DFT results

The etch step (*O)3SiF + CF4(g) → (*O)2SiF2 + *OCF3 (CF4 breaking the Si-O back bond) on OH-terminated amorphous SiO₂ (4.1 OH nm⁻²) (Si center, neighbors before reaction F (1.58 Å), O (1.60 Å), O (1.61 Å) and O (1.63 Å), scission of the 1.63 Å bond, 1.45 nm² cell) was studied in r2SCAN+rVV10 (remark: one patch of a glass that a learned potential made; one site of one small amorphous model; the reference surface relaxed to a lower form; the surface is metastable, as it has a lower form), where its Si-F distance at the transition state (a bond that the reaction forms) equals 1.72 Å, its O-C distance at the transition state (a bond that the reaction forms) equals 2.59 Å, its scissile F–C bond length in the transition structure equals 2.50 angstrom and its scissile Si–O bond length in the transition structure equals 1.71 angstrom.